When a (010)-oriented surface of monoclinic Ga₃InAs₃Sb (space group #8) (8.3 Å thick) is calculated with PBEsol, the calculated minimum direct energy gap is 1.039 eV.
We ran PBE on antifluorite magnesium silicide and found that its calculated minimum direct energy gap is 1.852 eV. Measurements on Mg2Si (Fm-3m) find a smallest direct gap of 2.27 eV (antifluorite, E0 transition at k = 0, tentative assignment, electroreflectance).
We ran PBE+D3(BJ) on an ultrathin sheet of 1T-platinum diselenide (space group #164) (1 ML) and found that its calculated minimum direct energy gap is 1.562 eV.
We ran PBEsol on rhombohedral AlZnScO₄ (space group #160) and found that its calculated minimum direct energy gap is 3.190 eV.
We ran PBE on a (100)-oriented surface of tetragonal hafnium silicate (HfSiO₄) (space group #119) (7.5 Å thick) and found that its calculated minimum direct energy gap is 3.558 eV.
When a (110)-oriented surface of orthorhombic SnHfS₄ (space group #74) (10.3 Å thick) is calculated with PBE, the calculated minimum direct energy gap is 1.151 eV.
We ran PBEsol on tetragonal CdMg₂O₃ (space group #139) and found that its calculated minimum direct energy gap is 2.519 eV.
When a (100)-oriented surface of orthorhombic RbCsO₂ (space group #44) (4.2 Å thick) is calculated with HSE06@PBE, the calculated minimum direct energy gap is 2.418 eV.
When the (001) surface of AlPO4 (space group P21) (4.5 Å film) is calculated with revPBE+D3(BJ), the calculated minimum direct energy gap is 5.718 eV.
When trigonal AlGa₃As₄ (space group #156) is calculated with PBE0@PBE, the calculated minimum direct energy gap is 1.746 eV. Experimentally, Ga0.75Al0.25As (alloy, F-43m) has a band gap of 1.81 eV (film, 300 K, direct, reflectivity).
When an ultrathin sheet of monoclinic GaIn₃Te₄ (space group #6) (1 ML) is calculated with HSE06@PBE, the calculated minimum direct energy gap is 2.062 eV.
When a (110)-oriented surface of rock-salt sodium bromide (10.6 Å thick) is calculated with PBE+D4, the calculated minimum direct energy gap is 3.603 eV. Experimentally, bulk NaBr (rock-salt, Fm-3m) has a band gap of 7.5 eV (approximate).